C3Te2 (Cmce) was studied in r2SCAN+D3(BJ), where its formation energy per atom equals 1.0 eV per atom.

Within r2SCAN, Ag4Ca2In3Mg (P-4m2) is found to have a formation energy per atom of -0.3 eV per atom.

Within PBEsol, C2Hf3Mo2N3 (R3m) is found to have a formation energy per atom of -1.0 eV per atom.

C6H8P2 (P21/c) was studied in LDA (remark: doubtful: it includes the strain energy of another functional's geometry), where its formation energy per atom equals 0.0 eV per atom.

CCo4O (Fdd2) was studied in PBEsol, where its formation energy per atom equals 0.0 eV per atom.

AlCuS2 (R-3m) was studied in HSE06, where its formation energy per atom equals -0.9 eV per atom.

Within WC, AgCuS (Cmcm) (remark: doubtful: it includes the strain energy of another functional's geometry) is found to have a formation energy per atom of -0.1 eV per atom.

Cu2LiSbSe4 (I-42m) was studied in PBEsol, where its formation energy per atom equals -0.3 eV per atom.